Simulation summary

1. SrCuAs [P-6m2], (11-20) surface, 8.3 Å film: LDA electron affinity 3.23 eV
2. Li<sub>6</sub>UO<sub>6</sub> [R-3m], (10-11) slab, 15.5-Å-thick slab: PBEsol+SOC electron affinity 2.49 eV
3. ScPdP [Pnma], (001) slab, 3.7-Å-thick slab: HSE06 electron affinity 3.48 eV
4. half-Heusler ZrNiGe [F-43m], (110) slab, 8.2-Å-thick slab: HSEsol+SOC electron affinity 3.58 eV